Computed values

1. ScPtAg (100) (P4/nmm), 8.7 Å film: HSE06 vacuum work function 3.76 eV
2. ordered PtSe₁.₂Te₀.₈ (P-3m1), gallium on the platinum site (Ga_Pt) (next to 3 Se and 3 Te), 1 in 20: TM electronic density of states near the Fermi level (within about 0.4 eV) 0.317 states/eV per atom
3. Ta₃GeN (Cmcm), neutral germanium antisite on the nitrogen site (Ge_N), 30-atom cell: r²SCAN electronic density of states near the Fermi level (within about 0.4 eV) 0.404 states/eV per atom
4. wolframite InTaO₄, molybdenum on the tantalum site (Mo_Ta), 1 in 4: HSE06 lattice parameter along the a axis 4.842 Å, lattice constant b 5.794 Å, length of lattice vector c 5.133 Å, average of the 6 shortest interatomic distances from the doping site 1.976 Å, relative change in volume per atom -0.567 %